DFT results

1. Nb4Se7S in P3m1: rev-vdW-DF2 (remark: doubtful: it includes the strain energy of another functional's geometry) enthalpy of mixing ΔH_mix from the P-3m1 end members NbSe2 and NbS2 0.634 meV atom⁻¹